DFT results

According to r2SCAN+rVV10, (101)-oriented α-cristobalite SiO2 with a starting surface fluorine density of 4.9 atoms/nm² and HF then adsorbed to 2.5 molecules/nm² (periodic surface cell, 1.63 nm² in area) (remark: a rebuilt layer, which a real surface needn't reach) has a HOMO level of the slab's upper half relative to vacuum of -9.34 eV and a lowest empty level of the top half of the slab, measured from vacuum of -2.38 eV. At the DFT-r2SCAN level, the 24 In atoms in InGaZnO4 in a low-density amorphous state at 5.24 g/cm³ (defect-free, melt-quenched sample 8) (remark: such values missed their lab check, which had only other elements; a learned potential made the glass) shows a mean absolute ¹¹⁵In NQCC (C_Q) over all In nuclei of 216 MHz, a mean absolute ¹¹⁵In quadrupolar coupling constant C_Q over the 15 sites coordinated by 5 O atoms of 218 MHz and a mean absolute ¹¹⁵In quadrupolar coupling constant C_Q over the 7 sites coordinated by 6 O atoms of 208 MHz.